Calculated properties

C17H18O3S [P-1] by r2SCAN+rVV10 → formation enthalpy -0.13 eV/atom
Br1 F1 Pu1 [P4/nmm] by r2SCAN → formation enthalpy -2.81 eV/atom
Al2 Co3 Cu1 Hf2 [P3m1] by r2SCAN → formation enthalpy -0.38 eV/atom
SrRhGe [P4/nmm] by r2SCAN+rVV10 → formation enthalpy -0.75 eV/atom
As2 Ca1 Ga2 [P6_3/mmc] by r2SCAN → formation enthalpy -0.78 eV/atom
Ca1 Pd1 Zn1 [Pnma] by r2SCAN → formation enthalpy -0.64 eV/atom
As2 Pd1 Se3 Y6 [C2/m] by r2SCAN → formation enthalpy -1.78 eV/atom
Au3 Ba2 Bi4 Mg1 [P-4m2] by r2SCAN+rVV10 → formation enthalpy -0.60 eV/atom
La6 Pd5 Rh1 [Immm] by r2SCAN → formation enthalpy -0.76 eV/atom
In1 Rh1 Tb1 [P-62m] by r2SCAN → formation enthalpy -0.85 eV/atom
Hf3FeAl3Ge2 [P-62m] by r2SCAN → formation enthalpy -0.53 eV/atom
Mg2Pd6Cu [P42/mnm] by r2SCAN → formation enthalpy -0.44 eV/atom